{"formula": "(112̄0)-oriented rhombohedral La2 Ni1 O6 Zn1 surface", "sg": "R3̄", "case": "d_slab = 11.0 Å", "xc": "DFT (LDA)", "ionization energy [eV]": 6.4}
{"formula": "(010)-oriented orthorhombic Al2 As1 Sb1 surface", "sg": "Pmc2₁", "case": "d_slab = 21.7 Å", "xc": "HLE16", "ionization energy [eV]": 6.0}
{"formula": "Br3 Ca1 Tl1", "case": "In dopant on a Ca site in a sheet, 1 out of 6", "xc": "DFT-r2SCAN", "ionization energy [eV]": 4.7}
{"formula": "SrAuP", "sg": "P-6m2", "case": "(11-20) surface, 8.6 Å film", "xc": "v2-sregTM", "ionization energy [eV]": 3.6}
{"formula": "orthorhombic Ca₂Pb (dicalcium plumbide)", "sg": "Pnma", "case": "(100) surface, d_slab = 18.4 Å", "xc": "DFT-PBEsol", "ionization energy [eV]": 2.7}
{"formula": "(111)-oriented cubic Br6 Rb2 Zr1 surface", "sg": "Fm3̄m", "case": "d_slab = 18.4 Å", "xc": "DFT-r2SCAN", "ionization energy [eV]": 6.6}
{"formula": "(112̄0)-oriented trigonal As1 Be1 H1 Sr1 surface", "sg": "P3m1", "case": "d_slab = 4.0 Å", "xc": "MS-B86bl", "ionization energy [eV]": 4.1}
{"formula": "(100)-oriented tetragonal Ba1 Bi2 Mg1 surface", "sg": "P4/nmm", "case": "d_slab = 9.3 Å", "xc": "TASK", "ionization energy [eV]": 3.3}
{"formula": "Bi1 Sb1 Sn1 Te4", "case": "ultrathin sheet", "xc": "DFT-PBEsol", "ionization energy [eV]": 5.0}
{"formula": "monoclinic Ge1 Se2 Sn1", "sg": "P2₁/c", "case": "ultrathin sheet, 2L", "xc": "DFT (LDA)", "ionization energy [eV]": 4.9}
{"formula": "(112̄0)-oriented rhombohedral Ge4 S2 Se3 Sn1 surface", "sg": "R3m", "case": "d_slab = 3.9 Å", "xc": "DFT-PBEsol", "ionization energy [eV]": 4.9}
{"formula": "(112̄0)-oriented rhombohedral Au1 Ba2 N1 surface", "sg": "R3̄m", "case": "d_slab = 14.0 Å", "xc": "DFT-PBEsol", "ionization energy [eV]": 2.6}
{"formula": "(010)-oriented monoclinic Bi1 Ga1 Se3 surface", "sg": "P2₁/m", "case": "d_slab = 3.9 Å", "xc": "DFT (LDA)", "ionization energy [eV]": 5.9}
{"formula": "(112̄0)-oriented rhombohedral Ca2 Lu1 O6 Sb1 surface", "sg": "R3̄", "case": "d_slab = 8.6 Å", "xc": "DFT-r2SCAN", "ionization energy [eV]": 6.0}
{"formula": "(100)-oriented orthorhombic Hg1 Te2 Zn1 surface", "sg": "Pmn2₁", "case": "d_slab = 6.6 Å", "xc": "mBEEF", "ionization energy [eV]": 5.4}
{"formula": "GaAlS3", "sg": "Cmc21", "case": "sheet, 1 layer", "xc": "HSE06+D3", "ionization energy [eV]": 7.4}